DFT results

[r2SCAN meta-GGA] amorphous InGaZnO4 of low density (4.75 g/cm³), O atom (bonded to 1 In and 2 Ga; 3.30 Å from the defect) at an O vacancy holding one H (charge +1; as H on metal; the missing O was bonded to 2 In and 1 Ga; nearest metals Ga at 1.8 Å, In at 2.3 Å, In at 2.7 Å, Zn at 3.2 Å and In at 3.5 Å) (remark: such values missed their lab check; a learned potential made the glass): ¹⁷O quadrupole coupling constant (C_Q) = 5.10 MHz, quadrupole asymmetry parameter η = 0.49